First-principles data

formula & symmetry & system & method & remark & result \\
\hline
δ-Al3Pd2 & - & +1% uniaxial strain along [1-100] & MEAM (force field) & - & elastic strain energy 0.419 meV per atom; longitudinal stress in uniaxial tension (+) or compression (−) 0.894 GPa \\
Ni8As2P & C2/m, No. 12 & +0.8% biaxial strain in the (001) plane & MACE-MPA-0 (machine-learned potential) & - & elastic strain energy 0.974 meV per atom; avg. in-plane stress (+ = tension) 1.629 GPa \\
Hg5S2Te3 & I-4m2, No. 119 & +3.38% shear strain between [001] and [110] & DFT (r2SCAN) & - & elastic strain energy 1.376 meV per atom; shear stress τ 0.446 GPa \\
barium metasilicate & R-3m, No. 166 & -1.5% biaxial strain in the (0001) plane & DFT (r2SCAN) & doubtful: two programs disagree under PBEsol & elastic strain energy 6.917 meV per atom \\